With r²SCAN, we obtain for a dilute Ga solute in IrCaO3 (Cmcm, no. 63) (remark: it replaces Ir) a solution enthalpy at the solid solubility limit of 0.45 eV and a ΔV on adding the solute of -2.5 Å³ per solute atom.
Calculations on dilute W-site Y (Y_W) in hexagonal WC (P-6m2, no. 187) with r²SCAN yield a solution enthalpy at the solid solubility limit of 4.92 eV and a ΔV on adding the solute of 8.0 Å³ per solute atom.
Calculations on a dilute Sn solute in Cu7Ni (Fm-3m, no. 225) with r²SCAN (remark: it replaces Cu) yield a solution enthalpy at the solid solubility limit of 0.77 eV and a ΔV on adding the solute of 9.9 Å³ per solute atom.
With r²SCAN, we obtain for dilute Si-site B (B_Si) in Fe3C-type Pd3Si a solution enthalpy at the solid solubility limit of 0.25 eV and a ΔV on adding the solute of -6.2 Å³ per solute atom.
Calculations on a dilute As solute in Nb3Si2 (P4/mbm, no. 127) with r²SCAN (remark: it replaces Si) yield a solution enthalpy at the solid solubility limit of 0.97 eV and a ΔV on adding the solute of 2.1 Å³ per solute atom.
With r²SCAN, we obtain for a dilute Co solute in WC-type NbN (P-6m2, no. 187) (remark: it replaces Nb) a solution enthalpy at the solid solubility limit of 2.00 eV, a ΔV on adding the solute of -3.1 Å³ per solute atom and a solute magnetic moment of 1.6 Bohr magnetons.
Calculations on a dilute Cu solute in InCo2Zr2 (P4/mbm, no. 127) with r²SCAN (remark: it replaces Co) yield a solution enthalpy at the solid solubility limit of -0.06 eV and a ΔV on adding the solute of 0.6 Å³ per solute atom.
Calculations on a dilute Si solute in 3R-NbSe2 with r2SCAN+rVV10 (remark: it replaces Nb) yield a solution enthalpy at the solid solubility limit of 1.92 eV and a ΔV on adding the solute of -0.5 Å³ per solute atom.
Calculations on a dilute Nb solute in CoRu3 (P-6m2) with r²SCAN (remark: it replaces Co) yield a solution enthalpy at the solid solubility limit of -0.22 eV, a ΔV on adding the solute of 6.2 Å³ per solute atom and a solute magnetic moment of -0.1 Bohr magnetons.
With r²SCAN, we obtain for a dilute Ga solute in ordered Sn0.125Ge0.875 (P-43m, no. 215) (remark: it replaces Sn) a solution enthalpy at the solid solubility limit of -0.20 eV and a ΔV on adding the solute of -12.0 Å³ per solute atom.
With r²SCAN, we obtain for a dilute Ru solute in HfGe2 (Cmcm, no. 63) (remark: it replaces Ge) a solution enthalpy at the solid solubility limit of 1.29 eV and a ΔV on adding the solute of -2.8 Å³ per solute atom.
Calculations on a dilute Al solute in zeta-Mn2N (Pbcn, no. 60) with r²SCAN (remark: it replaces Mn) yield a solution enthalpy at the solid solubility limit of 1.87 eV and a ΔV on adding the solute of 0.1 Å³ per solute atom.
With r²SCAN, we obtain for a dilute Al solute in GaHf2 (I4/mcm, no. 140) (remark: it replaces Ga) a solution enthalpy at the solid solubility limit of 0.11 eV and a ΔV on adding the solute of 1.7 Å³ per solute atom.
Calculations on a dilute Ga solute in orthorhombic CoMnGe with r²SCAN (remark: it replaces Ge) yield a solution enthalpy at the solid solubility limit of 0.42 eV and a ΔV on adding the solute of -0.7 Å³ per solute atom.
With r²SCAN, we obtain for a dilute O solute on C's site in monoclinic Nb6C5 (C2/m) a solution enthalpy at the solid solubility limit of 1.00 eV and a ΔV on adding the solute of -1.3 Å³ per solute atom.
With r²SCAN, we obtain for a dilute Pd solute in Mo6SbS8 (R-3) (remark: it replaces Sb) a solution enthalpy at the solid solubility limit of 0.36 eV and a ΔV on adding the solute of -2.5 Å³ per solute atom.
Calculations on a dilute Fe solute in ScPtZn (Cmcm) with r²SCAN (remark: it replaces Zn) yield a solution enthalpy at the solid solubility limit of 0.65 eV, a ΔV on adding the solute of -0.2 Å³ per solute atom and a solute magnetic moment of 3.1 Bohr magnetons.
With r²SCAN, we obtain for a dilute Sn solute in rock salt ZrN (Fm-3m, no. 225) (remark: it replaces Zr) a solution enthalpy at the solid solubility limit of 3.51 eV and a ΔV on adding the solute of 2.3 Å³ per solute atom.
With r²SCAN, we obtain for dilute Si-site B (B_Si) in Nb5Si3 (P6_3/mcm, no. 193) a solution enthalpy at the solid solubility limit of 1.58 eV and a ΔV on adding the solute of -6.2 Å³ per solute atom.
Calculations on a dilute Si solute in L12 ScAl3 (Pm-3m) with r²SCAN (remark: it replaces Al) yield a solution enthalpy at the solid solubility limit of 0.38 eV and a ΔV on adding the solute of -3.6 Å³ per solute atom.
Calculations on a dilute Al solute in RuMo2B2 (Pnnm, no. 58) with r²SCAN (remark: it replaces Ru) yield a solution enthalpy at the solid solubility limit of 1.59 eV and a ΔV on adding the solute of 0.2 Å³ per solute atom.
With r²SCAN, we obtain for a dilute Ru solute in C54 TiSi2 (Fddd) (remark: it replaces Ti) a solution enthalpy at the solid solubility limit of 0.55 eV and a ΔV on adding the solute of -5.6 Å³ per solute atom.
Calculations on a dilute Mo solute in cubic Laves phase Al2La (Fd-3m, no. 227) with r²SCAN (remark: it replaces Al) yield a solution enthalpy at the solid solubility limit of 0.85 eV and a ΔV on adding the solute of -4.4 Å³ per solute atom.
Calculations on a dilute Ni solute in theta-TaN with r²SCAN (remark: it replaces Ta) yield a solution enthalpy at the solid solubility limit of 2.18 eV and a ΔV on adding the solute of -2.8 Å³ per solute atom.